DFT results

Task: estimate the r2SCAN+D3(BJ) result for CrB-type YGe [Cmcm].
Answer: electronic DOS in a window of about ±0.4 eV centered on the Fermi energy 0.467 states/eV per atom

Q: What does HSE06 hybrid DFT give for Cs2Al2BiAsH2 [P3m1] (1/1 superlattice)?
A: The average volume per atom is 27.5 Å3/atom.

Q: What does DFT (PBEsol) give for In4HgSeTeS [P2/m] (3/3 superlattice)?
A: The average volume per atom is 25.2 Å3/atom.

Task: estimate the DFT (PBEsol) result for Hf2Zr2CN2 [I-4m2] (1/1 superlattice).
Answer: formation energy -1.39 eV per atom

Q: What does r2SCAN meta-GGA give for Ta3Ru [Cmcm]?
A: The average volume per atom is 16.7 Å3/atom.

Task: estimate the HSE06 hybrid DFT result for YLa3O [Pm-3m].
Answer: electronic DOS in a window of about ±0.4 eV centered on the Fermi energy 0.768 states/eV per atom

Task: estimate the SevenNet-0 (machine-learned potential) result for MnCrB4 [P6/mmm] (2 + 2 superlattice).
Answer: elastic modulus C11 494.8 GPa, elastic modulus C12 355.9 GPa, elastic modulus C13 175.3 GPa, elastic modulus C33 246.8 GPa and elastic modulus C44 0.05 GPa

Task: estimate the DFT (PBEsol) result for MgHfZrIn [Pmmm] (2/2 superlattice).
Answer: average volume per atom 20.9 Å3/atom